Task: estimate the r²SCAN result for VSi2 (P6222) (C40 structure, in shear on (11-21) along [-12-1-3], other stresses relaxed).
Answer: lowest Christoffel eigenvalue ρv² over all propagation directions at 21% shear strain 5.0 GPa

Q: What does RPBE on r2SCAN geometries give for an extra Hf atom in amorphous TiB2 (relaxed from the largest voids, mean over sites) (remark: the same calculation in r2SCAN missed its lab check; a learned potential made the glass; the glass settled further at some sites; other atoms move most in some hops; single hops understate the barrier to diffusion)?
A: The min Em (single hop) is 2.16 eV and the saddle-point solution energy of the lowest-barrier hop vs. bulk Hf is 1.89 eV.